DFT results

Formula & Space group & System & Method & Remark & Result \\
\hline
CdZnGeO4 & Cm & N substituting for O (site 4 of 8), 4.17% N & r2SCAN meta-GGA & - & lattice constant a 17.02 Å; lattice constant b 3.205 Å; lattice constant c 6.091 Å; mean distance from the doped site to its 4 nearest neighbours 2.015 Å; change in volume per atom 0.161 % \\
Ca4AuBi3 & P4/mmm, No. 123 & - & r2SCAN meta-GGA & - & lattice constant a 5.317 Å; lattice constant c 8.222 Å \\
LiHg2AlSe4 & I-4 & Ag substituting for Hg (site 1 of 2), 1 in 10 & r2SCAN meta-GGA & - & lattice constant a 5.877 Å; lattice constant c 11.98 Å; mean distance from the doped site to its 4 nearest neighbours 2.626 Å; change in volume per atom -0.386 % \\
Hf2TlC MAX phase & - & tin-for-thallium substitution (Sn(Tl)), 1-in-8 replacement & r2SCAN meta-GGA & - & lattice constant a 3.334 Å; lattice constant c 14.72 Å; mean distance from the doped site to its 12 nearest neighbours 3.232 Å; change in volume per atom -0.177 % \\
Fe6PtPdNi4 & P4mm & Cu substituting for Ni (site 3 of 4), 12.5% Cu & DFT (PBEsol) & - & lattice constant a 2.567 Å; lattice constant c 21.38 Å; mean distance from the doped site to its 12 nearest neighbours 2.531 Å; change in volume per atom 0.391 % \\
epsilon-MoO3 & - & platinum-for-molybdenum substitution (Pt(Mo)), doped with 25% platinum & r2SCAN+rVV10 & - & lattice constant a 3.791 Å; lattice constant b 3.772 Å; lattice constant c 7.027 Å; mean distance from the doped site to its 4 nearest neighbours 1.917 Å; change in volume per atom -1.723 % \\
Ca8Y15PbO32 & R-3m, No. 166 & - & HSE06 hybrid DFT & - & lattice constant a 13.59 Å; lattice constant c 16.61 Å \\
CaSn3S4 & Cmmm & As substituting for S (next to 2 Ca and 4 Sn), 1 in 16 & r2SCAN meta-GGA & doubtful: the cells may differ in a second way, such as a distortion that only some of them made, so their differences needn't come from the stated change & lattice constant a 8.360 Å; change in volume per atom 1.182 % \\